Simulation summary

tetragonal Sr2HfTiO6 (P4/mmm, #123), +1% strain applied along the [110] axis
functional: DFT (PBEsol)
average Poisson strain: -0.196 %